Formula, Case, Method, Remark, q_Hirshfeld(Cu) in the product [e]
gas-phase oxidative addition Cu(hfac) + HI → CuH(hfac)I, hfac: hexafluoroacetylacetonate, ωB97X-D3(BJ), "a species has a lower, rearranged form; a species is a high-lying triplet, not what would really form", 0.48